Simulation summary

- interstitial C atom in a symmetric Ru(0001)/amorphous Al2O3/Ru(0001) structure, 1.1 Å from the outermost electrode layer at interface 1, areal density 10.5×10¹³ cm⁻²: PBEsol (remark: one site in one model; only its sign was checked against measurements) change in the barrier to electrons at the gate electrode (positive when the effective work function goes up) 0.04 eV
- amorphous indium zinc oxide with an atomic In:Zn ratio of 5:1, In atom (bonded to 5 O; 2.83 Å from the defect) at interstitial H (charge -1; as a hydroxyl; nearest metals In at 2.6 Å, In at 2.8 Å, In at 2.8 Å, In at 2.8 Å and In at 2.8 Å): r2SCAN (remark: such values missed their lab check, which had only other elements; a learned potential made the glass; it may ionize in a larger cell; metals trap two of the electrons, and in HSE06 such forms are almost never as stable as charge +1; includes a lasting rearrangement of the glass; the sign means little, as η is near 1) ¹¹⁵In C_Q -147 MHz, EFG tensor asymmetry 0.95
- reaction MoCp2Cl2* → Mo(cyclo[CCHCHCHCH])CpCl2* + H* on Mo(110) precovered with 5.7 CH3 per nm², surface cell area 1.75 nm²: harmonic transition-state theory on rev-vdW-DF2 (remark: this method missed its lab check on clean surfaces' barriers; any barrier to entering the layer is left out; may be too fast, as any rise to the separated fragments isn't counted) log10(reaction probability per collision from the gas) at 300 °C, site blocking by the layer ignored 0.0
- α-cristobalite SiO2(101) with a single-silanol surface concentration of 4.9 × 10¹⁴ cm⁻², reaction Y-O-H* + SiH(NMe2)3 → Y-O-SiH(NMe2)2* + HNMe2 (next cycle's ligand exchange; following O-H* + YCp3 → O-Y(C5H5)2* + CpH and then O-Y(C5H5)2* + H2O → O-Y(C5H5)(OH)* + CpH and then O-Y(C5H5)(OH)* + H2O → O-Y(OH)2* + CpH; the grafted Y is bonded to three O and one OH of the surface), 1.63 nm² supercell: RPBE//r2SCAN+rVV10 (remark: not checked against measurements; a surface group had already gained or lost an atom, unlike in the equation; the reference surface relaxed to a lower form; the starting fragment isn't quite the equation's) E_ads before reaction (negative = bound) 0.31 eV, reaction energy from separated reactants to separated products -0.21 eV, overall reaction energy at the most favourable site found (isolated reactants → isolated products) -0.75 eV, energy change on going from infinitely separated reactants to surface-bound products, before any desorb -0.13 eV, E_des of the gas-phase product -0.08 eV
- a single Cl adatom on bare RuO2(110): transition-state theory on r2SCAN+rVV10 with rev-vdW-DF2's prefactor (remark: this method missed its lab check on barriers; the slab's magnetism may be an artefact) site-to-site jump frequency per path along the easiest direction at 25 °C 89 s⁻¹, site-to-site jump frequency per path along the easiest direction at 100 °C 11000 s⁻¹, site-to-site jump frequency per path along the easiest direction at 250 °C 2.9e+06 s⁻¹, site-to-site jump frequency per path along the easiest direction at 400 °C 6.2e+07 s⁻¹
- initially bare TiN(100), after adding 8.4 Cl per nm², one impact of a neutral 50 eV Ar atom, incident normally, aim point 0.1 Å from the uppermost atom, Cl, path passing Cl 2.2 Å above the top at 0.10 Å and Ti at the top at 0.10 Å, slab at 0 K: r2SCAN molecular dynamics (remark: not checked against measurements; an atom too slow to escape was removed all the same; one trajectory, not a mean) number of the slab's bonds left broken between the atoms that remain, after relaxing 8, number of bonds created between the surviving slab atoms after relaxation 8
- gaseous GeMe3(SiH3), name: trimethyl(silyl)germane: binary-encounter-Bethe (BEB) theory on G0W0 levels//ωB97X-D3(BJ) (remark: not checked against measurements) total EI cross section (10 eV) 0.0594 Å², total EI cross section (12 eV) 0.799 Å², total EI cross section (15 eV) 2.97 Å², total EI cross section (20 eV) 7.64 Å², total EI cross section (30 eV) 13.8 Å², total EI cross section (50 eV) 17.9 Å²
- crystalline germanium (Fd-3m) doped to 1.4×10²¹ cm⁻³ with substitutional oxygen (3.12 atomic percent), periodic array of neutral dopants, at the undoped r2SCAN lattice, site symmetry mm2, no spin-orbit coupling, conduction band edge taken at L: r2SCAN (remark: not checked against measurements; the host is distorted throughout the cell; another form is close in energy, and other methods may prefer it; its carriers are neither clearly free nor bound) Γ-valley energy relative to the conduction band minimum in the undoped host -0.061 eV, energy above the CBM of the electron valley 0.81 of the way from the zone center to X, without doping 0.346 eV, energy shift upon doping of the conduction valley at 0.81 of the Γ–X distance, measured from the band edge -0.233 eV
- amorphous gallium zinc oxide with an atomic Ga:Zn ratio of 1:1, O atom (bonded to 2 Ga and 1 Zn; 3.15 Å from the defect) at an O vacancy (charge +2; the missing O was bonded to 2 Ga and 1 Zn; nearest metals Zn at 1.6 Å, Ga at 2.2 Å, Ga at 2.6 Å, Zn at 3.2 Å and Ga at 3.3 Å): r2SCAN (remark: such values missed their lab check; a learned potential made the glass; includes a lasting rearrangement of the glass) oxygen-17 quadrupolar coupling C_Q 4.72 MHz, EFG tensor asymmetry 0.42
- HCOOH(ads) → COOH(ads) + H(ads) on Ru(10-15) at a C2H5 precoverage of 5.9 nm⁻², surface cell area 1.35 nm²: r2SCAN+rVV10//rev-vdW-DF2 (remark: the same calculation in rev-vdW-DF2 missed its lab check on clean surfaces' barriers; the layer has a lower arrangement that the search missed; the search may have missed a lower arrangement of the layer; any barrier to entering the layer is left out) transition-state level on the energy profile, with the gas-phase reactant as zero -0.07 eV
- one Mn atom on the otherwise adsorbate-free, distorted (100) surface of cubic TaN: rev-vdW-DF2 (remark: a soft, vacancy-free slab, unlike the real crystal) closest N separation at the energetically most favourable adsorption site 1.91 Å, height above the topmost atom of the clean surface at the most stable adsorption site 1.41 Å, Bader charge at the most stable site 0.15 e, unsigned Hirshfeld spin moment of the adatom in its ground-state adsorption site 3.81 μB
- LaF3(0001), ligand transfer F* + TaCl5 → Cl* + TaFCl4, which hands Cl to a top La atom (originally bonded to 9 F), 1.33 nm² cell: transition-state theory on r2SCAN+rVV10 (remark: this method missed its lab check on barriers; a higher saddle may lie on the way; a lower path may exist; other bonds change too; the products lie above the transition state; the saddle may be that of another motion) log10(k/s⁻¹) from the adsorbed state at 150 °C 4.1, log10(k/s⁻¹) from the adsorbed state at 250 °C 5.8, log10(k/s⁻¹) from the adsorbed state at 350 °C 6.9
- Ge(100)-(2×1):H,OH with one of each on every dimer and all OH along the same edge of the row, surface Ge atom (bonded to H and 3 Ge; 1.6 Å below the adsorbate-free surface's top heavy atom) beside reacted SiH2Cl2 (split into Cl2H2OSi (with OH from the slab, with no bond to the surface) and H (on Ge)), θ = 0.78 nm⁻²: HSE06 ΔSCF on r2SCAN+rVV10 geometries (remark: its lab check passed, but had no case like this; a 3p hole stands in for the 3d one; other products may be lower) EB(Ge 3d5/2) (adsorbate-free surface E_vac = 0, calibrated to one experimental line) 34.07 eV, XPS chemical shift of Ge 3d5/2 from the substrate component 0.12 eV
- layered hexagonal (held flat) Zn0.67Mg0.33O with Sc on 12.5% of the cation sites and compensating vacancies on 6.25% of the cation sites, stress-free, one quasi-random Zn23Mg16Sc6O48 cell: r2SCAN (remark: not checked against measurements) lattice constant a 3.495 Å, c-axis lattice constant 4.344 Å
- rhombohedral LaAlO3 [R-3c], Pd on Al's site: HSE06 PL band width W(300 K) for electron capture by the +1 state 0.83 eV
- third transition state in the aqueous cleavage of the Si-N bond of Si(NH2)3-NHSiH3 (a cluster model of silicon nitride) by HF with H3PO4, 3 further explicit waters, etchant at 1 mol/L, its parts already together, associative path; at this point: Si-O forms and H transfer: B3LYP-D4/C-PCM Si-N bond distance (bond to the leaving group) 1.712 Å, magnitude of the imaginary frequency ν‡ 100 cm⁻¹, d(Si–O) of the forming bond 2.810 Å, forming bond–leaving group bond angle 172 degrees
- Ti_Zn-doped Zn2SnO4 (P4122) at 12.5% site fraction, 3.1×10²¹ Ti/cm³, ordered neutral dopants, site CN = 6 (O neighbors), undoped-host lattice (r2SCAN), w/o SOC: r2SCAN (remark: not checked against measurements) band-unfolding weight on the Fermi surface 79 %, projection of the band onto Ti atoms at the Fermi surface 12 %, replaced-atom character of the undoped band at the Fermi surface 1.9 %
- reaction Al(N(CH3)2)3* → Al(N(CH3)2)2* + N(CH3)2* on Al/Ni-terminated NiAl(110) precovered with 1.2 iPr-amd per nm², 1.64 nm² cell, iPr-amd: N,N'-diisopropylacetamidinate: rev-vdW-DF2 r(Al···N) of the scissile bond in the transition structure 3.15 Å, abs(ν_imag) at the TS, rigid slab 102 cm⁻¹, Q_ads^TS (Bader, net) -0.40 e, ΔE_ZPE‡ for the forward reaction -0.03 eV
- m-HfO2(001) (bare, reconstructed), one impact of a neutral 25 eV Ar atom, perpendicular incidence, aimed 0.1 Å off the highest Hf atom, path 1.72 Å from O (at the top) and 0.10 Å from Hf (0.9 Å below the top), substrate at 0 K, depths from the host's highest atom, positive downward, negative above: r2SCAN molecular dynamics (remark: one trajectory, not a mean) change in potential energy ΔU at t = 1.2 fs -0.02 eV, change in potential energy ΔU at t = 7.1 fs -0.04 eV, change in potential energy ΔU at t = 13 fs 0.07 eV, change in potential energy ΔU at t = 18.9 fs 1.10 eV, change in potential energy ΔU at t = 26.2 fs 11.39 eV, change in potential energy ΔU at t = 30.2 fs 20.30 eV
- a shorted capacitor of polar (Pca21) ZrO2 (111) between Ru(0001) electrodes, 6 cation planes thick, hcp Ru strained to fit the film, abrupt single-domain model, polarization counted from cubic fluorite, polarized from bottom to top, with one O vacancy just under cation plane 3 from the bottom (by its place in the cubic fluorite), on a site that is fourfold in the bulk, one per 46 Å², neutral cell: PBEsol on r2SCAN+rVV10 geometries (remark: not checked against measurements) vacancy formation energy E_f (O2 reference at 0 K, no correction) 5.88 eV
- gaseous PH(iPr), name: hydrido(isopropyl)phosphorus: binary-encounter-Bethe (BEB) theory on Hartree-Fock orbitals with an ωB97M-V threshold (remark: this method missed its lab check) maximum total electron-impact ionization cross section 12.1 Å²
- wurtzite OZn, silver–sulfur complex (AgZn–SO), charge 0, spin 1/2, about C3v symmetry, nucleus: Zn with 4 O at 1.95 to 2.01 Å, 2.95 Å from the atom with the most spin, mean of 3 alike: HSE06 (remark: the isotropic part lacks core polarization) ⁶⁷Zn A-tensor principal value closest to zero -2.90 MHz, ⁶⁷Zn principal hyperfine coupling constant (intermediate in magnitude) -3.42 MHz, zinc-67 hyperfine interaction along the principal axis of strongest coupling -3.81 MHz
- monoclinic O2Zr [P2_1/c, no. 14], substitutional vanadium impurity at the zirconium site, total magnetic moment 0 μB for q = +1 and 1 μB for q = 0: HISS (remark: such barriers missed their lab check, and real ones can be far lower) Marcus electron-capture barrier, q = +1 1.80 eV
- the reactant complex of the gas-phase protolysis Ti(CH3)Cl3 + (CH3)2NNH2 → Ti(CH3N(CH3)NH)Cl3 + CH4, singlet: ωB97M-V//ωB97X-D3(BJ) (remark: not checked against measurements) enthalpy relative to the separated reactants at 298 K -67.0 kJ/mol